aqueous complexation of [Hf(OH)2(H2O)6]²⁺ by C6H5NO2 yielding [Hf(C6H4NO2)(OH)(H2O)5]²⁺ + 2 H2O, ligand, in any protonation state: picolinate by ωB97M-V/SMD//B3LYP-D4 with 12 explicit outer waters (remark: not checked against measurements, and ωB97M-V/SMD's mean absolute error on binding constants is 2.5 log units) => log_10 K (25 °C) 6.8, standard Gibbs free energy change for the reaction at 25 °C -38.6 kJ mol⁻¹
reaction [Zr(OH)4(H2O)2] + C3H7NO3 ⇌ [Zr(C3H6NO3)(OH)3(H2O)2] + H2O in aqueous solution, ligand, in any protonation state: L-serinate by r2SCAN-D4/SMD//B3LYP-D4 with 12 explicit outer waters (remark: not checked against measurements, and ωB97M-V/SMD's mean absolute error on binding constants is 2.5 log units) => log_10 K (25 °C) 0.4
formation of [Ta(C6H5O3)(OH)4] from [TaO(OH)3(H2O)2] and C6H6O3 in aqueous solution with release of 2 H2O, ligand, in any protonation state: maltolate by DLPNO-CCSD(T)/CBS//B3LYP-D4 plus ωB97M-V/SMD solvation with no outer waters (remark: not checked against measurements, and ωB97M-V/SMD's mean absolute error on binding constants is 9.3 log units) => log_10 K (25 °C) 5.3
reaction [RuO(OH)4] + H3PO4 ⇌ [RuO2(H2PO4)(OH)(H2O)] + H2O in aqueous solution, ligand, in any protonation state: phosphate by LC-ωPBE-D3(BJ)/SMD//B3LYP-D4 with no outer waters (remark: not checked against measurements, and ωB97M-V/SMD's mean absolute error on binding constants is 9.3 log units; a closed shell was kept, though an open one is lower) => log_10 K (25 °C) -1.9
formation of [Ta(C6H10NO4)(OH)2(H2O)] from [TaO(OH)3(H2O)2] and C6H13NO4 in aqueous solution with release of 3 H2O, ligand, in any protonation state: bicinate by r2SCAN-D4/SMD//B3LYP-D4 with 12 explicit outer waters (remark: not checked against measurements, and ωB97M-V/SMD's mean absolute error on binding constants is 2.5 log units) => log_10 K (25 °C) 6.6
[WO3(OH)]⁻ + C4H6O5 = [WO2(C4H4O5)(OH)]⁻ + H2O (aqueous), ligand, in any protonation state: L-malate by r2SCAN-D4/SMD//B3LYP-D4 with no outer waters (remark: not checked against measurements, and ωB97M-V/SMD's mean absolute error on binding constants is 9.3 log units) => log_10 K (25 °C) 8.1
the aqueous equilibrium [Ru(OH)4(H2O)2] + C5H8O2 ⇌ [Ru(C5H7O2)(OH)3(H2O)] + 2 H2O, ligand, in any protonation state: acetylacetonate by ωB97M-V/C-PCM//B3LYP-D4 with no outer waters (remark: not checked against measurements, and ωB97M-V/SMD's mean absolute error on binding constants is 9.3 log units) => log_10 K (25 °C) 9.3
reaction [Hf(OH)4(H2O)2] + C5H9NO2 ⇌ [Hf(C5H9NO2)(OH)4(H2O)] + H2O in aqueous solution, ligand, in any protonation state: L-prolinate by r2SCAN-D4/SMD//B3LYP-D4 with no outer waters (remark: not checked against measurements, and ωB97M-V/SMD's mean absolute error on binding constants is 9.3 log units) => log_10 K (25 °C) 3.1
reaction [NbO(C2O4)(OH)(H2O)2] + C2H2O4 ⇌ [NbO(C2HO4)(C2O4)(H2O)2] + H2O in aqueous solution, ligand, in any protonation state: oxalate by r2SCAN-D4/SMD//B3LYP-D4 with no outer waters (remark: not checked against measurements, and ωB97M-V/SMD's mean absolute error on binding constants is 9.3 log units) => log_10 K (25 °C) 0.5